With HSE06, we obtain for CaLi2OS (P4/mmm) a ΔHf of -2.0 eV per atom. With HSE06, we obtain for palladium platinum chloride (PdPtCl6) (R-3) a ΔHf of -0.4 eV per atom. Calculations on the Mn-Co-Ru-Bi compound Mn3CoRu5Bi3 (Imm2) with HSE06 yield a ΔHf of 0.0 eV per atom. Calculations on the Mg-Al-Sn compound Mg4AlSn (P4/mmm) with LDA yield a ΔHf of 0.0 eV per atom. With r2SCAN, we obtain for ordered AlTa0.5Nb0.5O4 (Immm) a ΔHf of -3.1 eV per atom. With LDA, we obtain for GeI6TlY (P312) a ΔHf of -1.2 eV per atom. With PET-OMat-S (machine-learned potential), we obtain for copper indium antimonide (Cu3InSb2) (I4/mmm) a ΔHf of 0.1 eV per atom. Calculations on the Sc-Pd-Pt-Zn compound ScPdPtZn (F-43m) with r2SCAN yield a ΔHf of -0.9 eV per atom. Calculations on full-Heusler LuPd2Sn with r2SCAN+SOC yield a ΔHf of -0.9 eV per atom. Calculations on the Y-Mg-Al compound Y3Mg2Al (P4/mmm) with HSE06 (remark: doubtful: it includes the strain energy of another functional's geometry) yield a ΔHf of -0.3 eV per atom. With PBEsol, we obtain for Lu2SSe2 (Immm) a ΔHf of -1.9 eV per atom. With PBEsol+D4, we obtain for AlB4P5 (R3m) a ΔHf of -0.3 eV per atom. With rVV10, we obtain for HITeTi (R3m) a ΔHf of -0.6 eV per atom. Calculations on tin lead telluride (SnPb3Te4) (Pm-3m) with r2SCAN yield a ΔHf of -0.4 eV per atom. With SCAN, we obtain for ordered Hf0.75Zr0.25N (P4/mmm) a ΔHf of -2.0 eV per atom. Calculations on the Mg-Mn-Co compound MgMnCo2 (P4/mmm) with LDA (remark: doubtful: it includes the strain energy of another functional's geometry) yield a ΔHf of 0.1 eV per atom.